First-principles data

crystal, space group, functional, plasma frequency [eV], rms Fermi velocity [×10⁵ m/s], resistivity times mean free path [×10⁻¹⁶ Ω m²], lowest plasma frequency [eV], highest plasma frequency [eV], resistivity times mean free path along best axis [×10⁻¹⁶ Ω m²]
La6CN3F2, C2/m, r²SCAN, 3.90, 5.78, 19.3, 3.70, 4.08, 18.5
Zr4NiSn, P4/mcc, r²SCAN, 2.98, 2.88, 17.3, 2.43, 3.86, 10.7